crystal; symmetry; functional; elastic stiffness coefficient c44 [GPa]; Poisson's ratio from the Hill-averaged bulk and shear moduli; polycrystalline longitudinal sound velocity [km/s]; polycrystalline shear wave velocity [km/s]; θ_D from elastic constants [K]
SrPt3Ga2; P6/mmm, no. 191; PET-MAD-S 1.6 (machine-learned potential); 62.56; 0.274; 4.258; 2.377; 298.4